DFT results

r²SCAN predicts that a chemically disordered alloy of FeCo0.233Si0.767 in Pm-3m has a mixing enthalpy ΔH_mix of 104.5 meV/atom, an alloy interaction parameter of 1.168 eV per shared site, a total spin moment per atom of 0.57 Bohr magnetons per atom, a theoretical density of 7.24 g/cm^3 and a V/V_Vegard − 1 of 0.2 %. r²SCAN predicts that a chemically disordered alloy of Nb0.5Sb1.5O5 in C2/c has a mixing enthalpy ΔH_mix of -10.2 meV/atom, an alloy interaction parameter of -0.191 eV per shared site, a theoretical density of 6.29 g/cm^3 and a V/V_Vegard − 1 of -0.1 %. r²SCAN predicts that a chemically disordered alloy of Al1.875Co0.125O3 in R-3c has a mixing enthalpy ΔH_mix of 5.6 meV/atom, an alloy interaction parameter of 0.239 eV per shared site, a theoretical density of 4.14 g/cm^3 and a V/V_Vegard − 1 of 0.1 %. r²SCAN predicts that a random alloy of Sr0.969Cr0.031O in Fm-3m has a mixing enthalpy ΔH_mix of 17.1 meV/atom, an alloy interaction parameter of 1.132 eV per shared site, a total spin moment per atom of 0.06 Bohr magnetons per atom, a theoretical density of 5.01 g/cm^3 and a V/V_Vegard − 1 of 0.5 %. r²SCAN predicts that a chemically disordered alloy of Sr0.333Ca0.667Ta2O6 in Pnma has a mixing enthalpy ΔH_mix of 4.3 meV/atom, an alloy interaction parameter of 0.173 eV per shared site, a theoretical density of 7.48 g/cm^3 and a V/V_Vegard − 1 of 0.1 %. r²SCAN gives a chemically disordered alloy of Zr0.5Ta1.5Si in I4/mcm a mixing enthalpy ΔH_mix of 27.8 meV/atom, an alloy interaction parameter of 0.222 eV per shared site, a theoretical density of 11.42 g/cm^3 and a V/V_Vegard − 1 of -0.5 %. r²SCAN+U gives a chemically disordered alloy of Bi0.5Sc0.5FeO3 in R3c a mixing enthalpy ΔH_mix of 43.0 meV/atom, an alloy interaction parameter of 0.860 eV per shared site, a total spin moment per atom of 0.00 Bohr magnetons per atom, a theoretical density of 6.58 g/cm^3 and a V/V_Vegard − 1 of -0.4 %. r²SCAN gives a chemically disordered alloy of In0.5Rh1.5O3 in R-3c a mixing enthalpy ΔH_mix of 40.5 meV/atom, an alloy interaction parameter of 0.540 eV per shared site, a theoretical density of 7.77 g/cm^3 and a V/V_Vegard − 1 of 0.1 %.